We ran DFT (PBE) on rock-salt LiCl [Fm-3m] (+1.5% biaxial strain in the (110) plane) and found that its conduction-band effective mass is 0.47 m_0.

When orthorhombic KCoO₂ [Cmme] (under biaxial strain of +2% in the (110) plane) is calculated with DFT (PBEsol) (remark: doubtful), the conduction-band effective mass is 2.89 m_0.